Computed values

According to DFT-HSE06, a (100)-oriented slab of CuAgW (film thickness ~11 Å) has a WF of 4.4 eV.
At the PET-OMat-S (machine-learned potential) level, a neutral mercury vacancy defect in Hg2RbF5 (Immm) (relative to the pure elements, supercell of 32 atoms) shows a defect formation energy of 4.0 eV.
At the HSE06+D3 level, a 2D sheet of GaIn5TeSe5 (Cm) (number of layers: 1) shows a computed energy band gap of 2.2 eV.
According to TPSS, SnAu3Ag2 (C2) has a reflectivity R(λ = 589 nm) of 73.77 %, a real refractive index (589 nm) of 1.563, an optical constant k at λ = 589 nm of 4.155, a real refractive index (193 nm) of 1.325 and an optical constant k at λ = 193 nm of 1.636.